First-principles data

- orthorhombic ZrTi3N4 (space group Cmmm), compare: mixture: BEEF-vdW BEEF-vdW formation energy -1.604 eV per atom, BEEF-vdW ensemble standard deviation of the formation energy 0.231 eV per atom, uncertainty in the energy above the competing-phase mixture 7 meV/atom, proportion of ensemble members predicting it to be more stable than the competing-phase mixture 0.00 %
- K2V3O8 fresnoite: r²SCAN (remark: the magnetic order is undecided) net magnetization 0.08 μB/atom
- rock salt NiO, neutral oxygen vacancy, O-rich chemical potentials: r2SCAN+U defect formation enthalpy ΔHf 4.64 eV
- rhombohedral Zr2CN (space group R-3m): r²SCAN bulk modulus B0 244 GPa